First-principles data

tetragonal Si3C2Ge (I-4m2), substitutional N impurity at the C site (N(C)), 10% N by DFT (PBE) -> average DOS within approximately ±0.4 eV of the Fermi level 0.237 states/eV per atom